Formula  Space group  Case  Method  Remark  Result
α-cristobalite SiO2(101) with 4.9 single silanols per nm²  -  band of the symmetric B-O stretch of OH bonded to B (mixed with the Si-O stretch of O bonded to B and Si; motion of the slab's own bonds; one mode per cell) at the reacting site before the step B-O-H* + HfCl4 → B-O-HfCl3* + HCl (earlier: BCl3 binds at O-H and loses Cl as HCl, then H2O replaces the grafted group's Cl with OH, releasing HCl (twice)), 1.6 nm² cell  r2SCAN+rVV10  such values missed their lab check in r2SCAN+rVV10; less sure, as it couples to atoms that were held  harmonic wavenumber 754 cm-1; harmonic wavenumber with D in place of H 708 cm-1
4H-SiC  P63mc  Be on Si's site next to interstitial O, 4H polytype, charge -1, Cs symmetry, local vibrational mode: the highest of 4, mainly a stretch of C-O  HSE06 at r2SCAN's lattice  -  harmonic wavenumber 1326 cm-1
pristine Mo(110) slab  -  band of the symmetric Si-F stretch of F bonded to Mo and Si (one mode per cell) at the reacting site before the step F* + SiF3* → SiF4 (earlier: SiF4 dissociates at its bond to F), A$_{cell}$ = 1.1 nm²  PBEsol  such values missed their lab check in r2SCAN+rVV10  harmonic wavenumber 648 cm-1
hydroxylated ($\bar{1}$11) surface of monoclinic HfO$_2$ with 2.3 terminal OH/nm² and 2.3 bridging OH/nm²  -  band of the antisymmetric Hf-O stretch of O bonded to three Hf and Mo (mixed with the Hf-O stretch of O bonded to Hf and Mo; Mo-O stretch of O bonded to three Hf and Mo; one mode per cell) at the reacting site before the step O-MoO2Cl* + H2O → O-MoO2(OH)* + HCl (earlier: MoO2Cl2 binds at O-H and loses Cl as HCl), A$_{cell}$ = 1.3 nm²  rev-vdW-DF2  such values missed their lab check in r2SCAN+rVV10; less sure, as it couples to atoms that were held  harmonic wavenumber 522 cm-1
p(2×2)-O on Ir(111) at a quarter monolayer in fcc hollows  -  band of the bend of IrH bonded to 9 Ir (the lower in wavenumber of 2 such; one mode per cell) at the reacting site after the step Pt(MeCp)Me3 → C9H15Pt* + H* (Pt(MeCp)Me3 dissociates at a C-H bond of the ring's methyl), A$_{cell}$ = 1.0 nm²  rev-vdW-DF2  such values missed their lab check in r2SCAN+rVV10; the product may have lower forms  harmonic wavenumber 464 cm-1
pristine Al(111) slab  -  band of the symmetric C-H stretch of CH2 bonded to C and Ru (2 modes per cell) at the reacting site after the step Ru(dmbd)(CO)3 → Ru(dmbd)(CO)2* + CO* (dmbd = 2,3-dimethylbutadiene), A$_{cell}$ = 1.1 nm²  r2SCAN+rVV10  such values missed their lab check in r2SCAN+rVV10; the product may have lower forms  harmonic wavenumber (intensity-weighted mean) 3105 cm-1; anharmonic wavenumber (Morse estimate) 2977 cm-1; harmonic wavenumber with D in place of H 2257 cm-1
cubic diamond (C)  -  (B$_{C}$ + Al$_{C}$) complex, charge +1, nearly C3v symmetry, local vibrational mode: the highest of 2  r2SCAN  -  harmonic wavenumber 1374 cm-1; harmonic wavenumber (¹⁰B in place of ¹¹B at the defect's B) 1395 cm-1
bare W(110)  -  band of the W-O stretch of O bonded to Mo and three W (mixed with the Mo-O stretch of O bonded to Mo and three W; the highest in wavenumber of 3 such; one mode per cell) at the reacting site after the step MoO2Cl* → MoO2* + Cl* (earlier: MoO2Cl2 dissociates at its bond to Cl), 1.1 nm² cell  r2SCAN+rVV10  such values missed their lab check in r2SCAN+rVV10; other bonds also changed, which the equation doesn't show; the product may have lower forms  harmonic wavenumber 522 cm-1